Simulation summary

r2SCAN+rVV10 gives I-adsorbed Au(100) (θ = 8.9 I/nm², initially adsorbate-free surface) (1.34 nm² surface cell) (remark: a rebuilt layer, which a real surface needn't reach; this method missed its lab check on level shifts) a work function of 5.98 eV and a change in work function from the unmodified surface of 0.86 eV.